A Fe_Cu center in tetragonal ZrCuSiP (space group P4/nmm) (1 in 8) was studied in SevenNet-l3i5 (machine-learned potential), where its substitution energy equals -0.58 eV.

Within SCAN+rVV10, rhombohedral MgAsSe₃ (space group R3̄) (remark: doubtful: it includes the strain energy of another functional's geometry) is found to have a formation energy of -0.59 eV per atom.

The (10-10) surface of kotulskite (PdTe) (space group P63/mmc) (10.8 Å film) was studied in HSE03 (remark: doubtful: it includes the strain energy of another functional's geometry), where its surface energy equals 0.40 J/m².

A V_Ge× center in orthorhombic BaRu₂Ge₂ (space group Fddd) (30-atom cell, from the pure elements) was studied in r2SCAN+SOC (remark: doubtful: it includes the strain energy of another functional's geometry), where its formation energy equals 4.43 eV.